First-principles data

* NpSr2K3Se6 in C2/m: r2SCAN+rVV10 principal component of the electric field gradient at the strontium site 2.22 ×10²¹ V/m², asymmetry parameter η of the Sr EFG tensor 0.09, Sr quadrupolar coupling constant C_Q (absolute value) 16.4 MHz, highest-frequency Sr NQR line 2.73 MHz
* rutile HfO2, native O interstitial (O_i), optimal growth conditions for forming the defect: r2SCAN with HSE06 band edges formation energy for E_F in the middle of the band gap 1.21 eV
* Ir3ZrY2 in P6_3/mmc, 193Ir Mössbauer parameters: r2SCAN meta-GGA Mössbauer quadrupole splitting of iridium 4.15 mm/s, principal component of the electric field gradient at the iridium site 26.9 ×10²¹ V/m², asymmetry parameter η of the Ir EFG tensor 0.08
* MgCdMnTe3 in P3m1: r2SCAN + spin-orbit coupling magnetic anisotropy energy density 0.0090 MJ/m³, MCA energy 0.011 meV per magnetic atom
* Cr2NiPt5 in Pbam: r2SCAN meta-GGA asymmetry parameter η of the Ni EFG tensor 0.05
* Sn2Ga3IrLa3 in P-62m, 193Ir Mössbauer parameters: r2SCAN meta-GGA Mössbauer quadrupole splitting of iridium 0.32 mm/s, principal component of the electric field gradient at the iridium site 2.09 ×10²¹ V/m², asymmetry parameter η of the Ir EFG tensor 0.00
* NiAlS2 in I212121: r2SCAN meta-GGA Ni rms displacement from equilibrium along a, ⟨u_a²⟩^(1/2), at 298 K 0.120 angstrom, u_rms(Ni) along b at 298 K 0.097 angstrom, 298 K rms displacement ⟨u_c²⟩^(1/2) of nickel atoms 0.111 angstrom, Al rms displacement from equilibrium along a, ⟨u_a²⟩^(1/2), at 298 K 0.092 angstrom, u_rms(Al) along b at 298 K 0.093 angstrom, 298 K rms displacement ⟨u_c²⟩^(1/2) of aluminum atoms 0.091 angstrom
* NiNbSi2 in P4/nmm: r2SCAN + spin-orbit coupling Nb orbital moment for magnetization along the c axis 0.007 μB, orbital moment per Ni atom (M ∥ a) 0.019 μB
* Nb2PdS6 in C2/m, holes: HSE06 + spin-orbit coupling absolute Seebeck coefficient S(T = 300 K) at doping level N = 1e+19 cm⁻³ 7 μV/K
* zinc-blende Ge0.5Si0.5, Ba dopant on a Ge site (Ba_Ge): DD-RSH-CAM (1−/0) acceptor level above the valence band 0.37 eV, (1−/0) acceptor level below the conduction band 0.64 eV
* MnBiSbO6 in P-31c: r2SCAN + spin-orbit coupling orbital moment per Mn atom for M ∥ [0.46 0 1] -0.018 μB, orbital moment per Mn atom for M ∥ [1 0 −0.12] -0.018 μB
* NiFe2Si in F-43m: r2SCAN meta-GGA CIELAB a* (+ red, − green) 2, CIELAB b* 4
* MgB2C2 in Cmce, native B interstitial (B_i): r2SCAN with HSE06 band edges (remark: further charges may be stable) (1+/3+) transition level above the valence band 0.68 eV, (1+/3+) transition level below the conduction band 1.22 eV, (0/1+) donor level above the valence band 0.98 eV, (0/1+) donor level below the conduction band 0.92 eV, (1−/0) acceptor level above the valence band 1.19 eV, (1−/0) acceptor level below the conduction band 0.70 eV
* Au2MgGe in P2_1/m: r2SCAN meta-GGA principal component of the electric field gradient at the gold site 17.1 ×10²¹ V/m², asymmetry parameter η of the Au EFG tensor 0.35
* SnPt4 in I4/m: r2SCAN meta-GGA principal component of the electric field gradient at the platinum site 7.88 ×10²¹ V/m², asymmetry parameter η of the Pt EFG tensor 0.94
* AuPt2Mg in P4/mmm: r2SCAN meta-GGA principal component of the electric field gradient at the platinum site -7.33 ×10²¹ V/m², asymmetry parameter η of the Pt EFG tensor 0.49
* a-Sr0.9Nb0.1O1.15/GaP gate stack: r2SCAN with hybrid band edges (remark: a learned potential made the glass; this method failed its lab check) conduction-band offset ΔE_c (barrier for electrons) 0.679 eV
* Heusler AlTaCo2, neutral Al monovacancy (V_Al), aluminum-rich environment: r2SCAN meta-GGA (remark: ends as Co on Al's site beside a vacancy of Co) change in net magnetisation -1 μB
* MnVSb2O8 in Cmmm: r2SCAN + spin-orbit coupling orbital moment per Mn atom for M ∥ [0.02 1 0] -0.026 μB, orbital moment per V atom for M ∥ [0.02 1 0] -0.035 μB, Mn orbital moment for magnetization along the c axis -0.005 μB
* AlCdSbS in R3m, Cd monovacancy (V_Cd): DD-RSH-CAM (remark: further charges may be stable) (2−/1−) double acceptor level above the valence band 0.58 eV, (2−/1−) double acceptor level below the conduction band 0.67 eV
* AuCrS2O8 in C2/m: r2SCAN + spin-orbit coupling magnetic anisotropy energy density 0.045 MJ/m³, MCA energy 0.048 meV per magnetic atom
* MgRh2RuO6 in R3: r2SCAN meta-GGA 1D u_rms(Mg) at 0 K 0.049 angstrom, 1D u_rms(Rh) at 0 K 0.030 angstrom, 1D u_rms(Ru) at 0 K 0.030 angstrom, 1D u_rms(O) at 0 K 0.051 angstrom
* WSrON2 in P1, C dopant on an O site (C_O), on the 1a site, fractional coordinates 0.25, 0.75, 0.27: r2SCAN with HSE06 band edges photoluminescence peak energy for radiative recombination of a valence-band hole with the defect in charge state -2 0.44 eV
* Fm-3m Ni(100) on I41md NbP(001): r2SCAN+rVV10 (remark: the work of separation and contact potential missed their lab checks) d_min (film–substrate) 2.22 angstrom, CPD 0.59 eV
* Ir2RhB2 in P2_1/m: r2SCAN meta-GGA asymmetry parameter η of the Rh EFG tensor 0.78
* Fe3AlGe in R-3m: r2SCAN + spin-orbit coupling magnetic anisotropy energy density -0.18 MJ/m³, MCA energy -0.026 meV per magnetic atom
* Zn4P6S18 in C2/m: r2SCAN+rVV10 and r2SCAN e⁻ polaron eff. mass 3.3 mₑ
* baddeleyite-type NbON, O monovacancy (V_O): r2SCAN with HSE06 band edges (remark: further charges may be stable) (1+/2+) double donor level above the valence band 2.18 eV, (1+/2+) double donor level below the conduction band 0.58 eV, (0/1+) donor level below the conduction band 0.33 eV
* ordered In0.5Ga2.5As2 in R3m, mobile electrons: HSE06 + spin-orbit coupling absolute Seebeck coefficient S(T = 300 K) at doping level N = 1e+21 cm⁻³ -2 μV/K
* GaPtPdSc in F-43m, neutral Pt monovacancy (V_Pt), platinum-rich environment: r2SCAN meta-GGA (remark: ends as Pd on Pt's site beside a vacancy of Pd) change in net magnetisation 0.0 μB
* AuCsO in I4/mmm: r2SCAN+rVV10 principal component of the electric field gradient at the gold site -45.5 ×10²¹ V/m², asymmetry parameter η of the Au EFG tensor 0.16
* Cu2LaF8 in C2: r2SCAN meta-GGA electronic density of states at the Fermi level N(E_F) 0.17 per eV per atom